Calculated properties

r2SCAN meta-GGA run on K2TiSi3O9 (space group P63/m) finished: density = 2.97 g/cm³, energy above competing phases = -19 meV/atom, cohesive energy = 6.03 eV/atom
r2SCAN meta-GGA run on orthorhombic hafnium zirconium nitride (Hf4ZrN6) (space group Cmcm) finished: density = 11.26 g/cm³, energy above competing phases = 24 meV/atom, cohesive energy = 7.33 eV/atom, states at Fermi level = 0.23 per eV per atom
r2SCAN0 run on trigonal strontium hafnium tungsten oxide (Sr24Hf5WO36) (space group P-3) finished: density = 6.14 g/cm³, energy above competing phases = 80 meV/atom
r2SCAN meta-GGA run on CdAl4As3PSe (space group R3m) finished: density = 3.95 g/cm³, energy above competing phases = 19 meV/atom, cohesive energy = 3.65 eV/atom
r2SCAN+rVV10 run on monoclinic calcium molybdenum oxide (Ca3MoO6) (space group P2_1/c) finished: density = 4.10 g/cm³, energy above competing phases = 0 meV/atom, cohesive energy = 5.95 eV/atom
r2SCAN meta-GGA run on cubic copper cadmium oxide (Cu6CdO8) (space group Fm-3m) finished: density = 5.39 g/cm³, energy above competing phases = 64 meV/atom, cohesive energy = 3.90 eV/atom, states at Fermi level = 0.25 per eV per atom
r2SCAN meta-GGA run on trigonal zirconium nitride (Zr2N) (space group P-3m1) finished: density = 6.65 g/cm³, energy above competing phases = 38 meV/atom, cohesive energy = 6.73 eV/atom, states at Fermi level = 0.63 per eV per atom
r2SCAN meta-GGA run on monoclinic ordered IrAs2.875P0.125 (space group Pm) finished: density = 8.92 g/cm³, energy above competing phases = 4 meV/atom, cohesive energy = 4.45 eV/atom
r2SCAN meta-GGA run on Pd3P (space group Pnma), no spin finished: density = 9.92 g/cm³, cohesive energy = 4.43 eV/atom, states at Fermi level = 0.323 per eV per atom [expt.: Pd3P (Pnma): density 10.275 g/cm³ (x-ray)]
r2SCAN+rVV10 run on ZnBe2S3 (space group Cmc21) finished: density = 3.13 g/cm³, energy above competing phases = 12 meV/atom, cohesive energy = 4.25 eV/atom
r2SCAN meta-GGA run on Mg5MnRh6 (space group Cmmm) finished: density = 7.56 g/cm³, energy above competing phases = -3 meV/atom, cohesive energy = 4.18 eV/atom, states at Fermi level = 0.46 per eV per atom
r2SCAN meta-GGA run on cubic intermetallic YMg16Al12 (space group I-43m) finished: density = 2.32 g/cm³, energy above competing phases = 5 meV/atom, cohesive energy = 2.65 eV/atom, states at Fermi level = 0.39 per eV per atom